DFT results

Boltzmann equation in r2SCAN+U run on monoclinic MnPbLi4O6 (C2, no. 5) (remark: without scattering by spins) finished: κ_lat anisotropy (most conductive over least conductive direction) at T = 300 K calculated with r2SCAN+U = 1.4, lowest directional κ_L at 300 K (r²SCAN+U) = 2.16 W/m-K, average lattice thermal conductivity at 300 K from the Boltzmann transport equation with r2SCAN+U = 2.52 W/m-K
Boltzmann equation in r2SCAN+U run on orthorhombic copper tetraborate (CuB4O7) (Cmcm, no. 63) (remark: without scattering by spins) finished: κ_lat anisotropy (most conductive over least conductive direction) at T = 300 K calculated with r2SCAN+U = 1.49, lowest directional κ_L at 300 K (r²SCAN+U) = 22.8 W/m-K, average lattice thermal conductivity at 300 K from the Boltzmann transport equation with r2SCAN+U = 28.10 W/m-K
Boltzmann equation in r2SCAN+U run on triclinic V4ZnCu3O14 (P1, no. 1) (remark: without scattering by spins) finished: κ_lat anisotropy (most conductive over least conductive direction) at T = 300 K calculated with r2SCAN+U = 1.9, lowest directional κ_L at 300 K (r²SCAN+U) = 0.94 W/m-K, average lattice thermal conductivity at 300 K from the Boltzmann transport equation with r2SCAN+U = 1.48 W/m-K
Boltzmann equation in r2SCAN+U run on ferberite (iron tungstate) (P2/c, no. 13) (remark: without scattering by spins) finished: κ_lat anisotropy (most conductive over least conductive direction) at T = 300 K calculated with r2SCAN+U = 2.1, lowest directional κ_L at 300 K (r²SCAN+U) = 3.58 W/m-K, average lattice thermal conductivity at 300 K from the Boltzmann transport equation with r2SCAN+U = 5.25 W/m-K
Boltzmann equation in r2SCAN+U run on CoP2O6 (C2/c) (remark: without scattering by spins) finished: κ_lat anisotropy (most conductive over least conductive direction) at T = 300 K calculated with r2SCAN+U = 1.37, lowest directional κ_L at 300 K (r²SCAN+U) = 1.36 W/m-K, average lattice thermal conductivity at 300 K from the Boltzmann transport equation with r2SCAN+U = 1.58 W/m-K
Boltzmann equation in r2SCAN+U run on double perovskite Sc2MnNiO6 (remark: without scattering by spins) finished: κ_lat anisotropy (most conductive over least conductive direction) at T = 300 K calculated with r2SCAN+U = 1.23, lowest directional κ_L at 300 K (r²SCAN+U) = 4.39 W/m-K, average lattice thermal conductivity at 300 K from the Boltzmann transport equation with r2SCAN+U = 4.93 W/m-K
Boltzmann equation in r2SCAN+U run on ZnMnTeO6 (P-31c) (remark: without scattering by spins) finished: κ_lat anisotropy (most conductive over least conductive direction) at T = 300 K calculated with r2SCAN+U = 2.04, lowest directional κ_L at 300 K (r²SCAN+U) = 4.94 W/m-K, average lattice thermal conductivity at 300 K from the Boltzmann transport equation with r2SCAN+U = 8.35 W/m-K
Boltzmann equation in r2SCAN+U run on CuGeO3 (R-3) (remark: without scattering by spins) finished: κ_lat anisotropy (most conductive over least conductive direction) at T = 300 K calculated with r2SCAN+U = 1.25, lowest directional κ_L at 300 K (r²SCAN+U) = 3.04 W/m-K, average lattice thermal conductivity at 300 K from the Boltzmann transport equation with r2SCAN+U = 3.30 W/m-K
Boltzmann equation in r2SCAN+U run on alpha-copper(II) orthovanadate (P-1, no. 2) (remark: without scattering by spins) finished: κ_lat anisotropy (most conductive over least conductive direction) at T = 300 K calculated with r2SCAN+U = 2.84, lowest directional κ_L at 300 K (r²SCAN+U) = 1.45 W/m-K, average lattice thermal conductivity at 300 K from the Boltzmann transport equation with r2SCAN+U = 2.82 W/m-K
Boltzmann equation in r2SCAN+U run on orthorhombic MoWO4 (Cmmm, no. 65) (remark: without scattering by spins) finished: κ_lat anisotropy (most conductive over least conductive direction) at T = 300 K calculated with r2SCAN+U = 2.58, lowest directional κ_L at 300 K (r²SCAN+U) = 25.72 W/m-K, average lattice thermal conductivity at 300 K from the Boltzmann transport equation with r2SCAN+U = 39.87 W/m-K
Boltzmann equation in r2SCAN+U run on RaCu(PO4)F (P212121) (remark: without scattering by spins) finished: κ_lat anisotropy (most conductive over least conductive direction) at T = 300 K calculated with r2SCAN+U = 1.25, lowest directional κ_L at 300 K (r²SCAN+U) = 1.57 W/m-K, average lattice thermal conductivity at 300 K from the Boltzmann transport equation with r2SCAN+U = 1.77 W/m-K
Boltzmann equation in r2SCAN+U run on monoclinic CoCu2SiO5 (C2/m, no. 12) (remark: without scattering by spins) finished: κ_lat anisotropy (most conductive over least conductive direction) at T = 300 K calculated with r2SCAN+U = 2.86, lowest directional κ_L at 300 K (r²SCAN+U) = 2.54 W/m-K, average lattice thermal conductivity at 300 K from the Boltzmann transport equation with r2SCAN+U = 4.67 W/m-K